First-principles data

HSE06 (partly with r2SCAN force constants) + T-matrix and Boltzmann transport run on 4H-CSi, molybdenum atom occupying a carbon lattice site, 4H phase, 1×10²⁰ cm⁻³ of off-center Mo_C(h) in the +2 charge state, akin to a vacancy-interstitial complex, without electron-phonon scattering, orientationally averaged (remark: the same calculation in r2SCAN missed its lab check on dopants that give free carriers; the defect's scattering is probably a little low; from a small supercell, whose images affect the defect strongly) finished: lattice thermal conductivity at 300 K with defect scattering from force-constant changes only = 168 W/(m·K)
r2SCAN + Boltzmann transport (3- and 4-phonon and isotope scattering) run on α-Al₂O₃, mean over all directions (remark: not checked against measurements) finished: κL (300 K, boundary MFP 20 nm) = 13.3 W/(m·K), κL (300 K, boundary MFP 100 nm) = 22.7 W/(m·K), κL (300 K, boundary MFP 1000 nm) = 33.6 W/(m·K)
r2SCAN + T-matrix and Boltzmann transport run on β-Si3N4 [P63/m], Sb on Si's site, charge -1, Sb relaxed off the site, like an interstitial beside a vacancy, no free-carrier scattering, 1e20 defects/cm³, averaged over directions (remark: this method missed its lab check on dopants that give free carriers; the defect's scattering is probably a little low; this method makes the pure crystal's conductivity far too high) finished: lattice thermal conductivity at 300 K with defect scattering from force-constant changes only = 95.7 W/(m·K)
HSE06 (partly with r2SCAN force constants) + T-matrix and Boltzmann transport run on AsGa, silicon interstitial, net charge +2 per defect, number density 1 x 10^20/cm^3, scattering by free charge carriers excluded (remark: the same calculation in r2SCAN missed its lab check on dopants that give free carriers; the defect's scattering is probably a little low; from a small supercell, whose images affect the defect strongly) finished: κL (300 K, boundary MFP 20 nm) = 5.29 W/(m·K), κL (300 K, boundary MFP 100 nm) = 10.3 W/(m·K), κL (300 K, boundary MFP 1000 nm) = 19.6 W/(m·K)
PBEsol (partly with r2SCAN force constants) + T-matrix and Boltzmann transport run on cubic diamond (C), magnesium interstitial, q = +2, without phonon-carrier scattering (remark: the same calculation in r2SCAN missed its lab check on dopants that give free carriers; from a small supercell, whose images affect the defect strongly) finished: lattice contribution to the thermal conductivity at 300 K with 1 × 10¹⁷ defects per cm³ = 2290 W/(m·K), phonon thermal conductivity at 300 K and a defect density of 1 × 10¹⁸ cm⁻³ = 2130 W/(m·K), κph (T = 300 K, n_def = 1 × 10¹⁹ cm⁻³) = 1380 W/(m·K), lattice contribution to the thermal conductivity at 300 K with 1 × 10²⁰ defects per cm³ = 568 W/(m·K), phononic thermal conductivity at 300 K with 1 × 10²¹ defects per cubic centimetre = 215 W/(m·K)
r2SCAN + T-matrix and Boltzmann transport run on corundum-type Ga₂O₃, oxygen monovacancy (V_O), defects of charge +2 at 1×10²⁰ cm⁻³, no scattering by free electrons or holes, mean over crystal directions (remark: this method missed its lab check on dopants that give free carriers; the defect's scattering is probably a little low; the change in the bonds probably reaches beyond the atoms calculated; a lower structure may have been missed; this charge state may not be the stable one) finished: κL (300 K, boundary MFP 20 nm) = 5.40 W/(m·K), κL (300 K, boundary MFP 100 nm) = 8.06 W/(m·K), κL (300 K, boundary MFP 1000 nm) = 11.7 W/(m·K)
r2SCAN + T-matrix and Boltzmann transport run on AlN, hafnium atom occupying an aluminum lattice site, defects of charge +1 at 1×10²⁰ cm⁻³, no scattering by free electrons or holes, mean over crystal directions (remark: this method missed its lab check on dopants that give free carriers; the defect's scattering is probably a little low) finished: κL (300 K, boundary MFP 20 nm) = 28.9 W/(m·K), κL (300 K, boundary MFP 100 nm) = 57.8 W/(m·K), κL (300 K, boundary MFP 1000 nm) = 82.8 W/(m·K)
r2SCAN + T-matrix and Boltzmann transport run on ZnInGaO4 [R3m], Be on Ga's site, ordered model, charge -1, no free-carrier scattering, averaged over directions (remark: this method missed its lab check on dopants that give free carriers; the defect's scattering is probably a little low; the real, disordered material conducts heat much less well) finished: lattice contribution to the thermal conductivity at 300 K with 1 × 10¹⁷ defects per cm³ = 24.8 W/(m·K), phonon thermal conductivity at 300 K and a defect density of 1 × 10¹⁸ cm⁻³ = 24.7 W/(m·K), κph (T = 300 K, n_def = 1 × 10¹⁹ cm⁻³) = 24.2 W/(m·K), lattice contribution to the thermal conductivity at 300 K with 1 × 10²⁰ defects per cm³ = 21.1 W/(m·K), phononic thermal conductivity at 300 K with 1 × 10²¹ defects per cubic centimetre = 12.8 W/(m·K)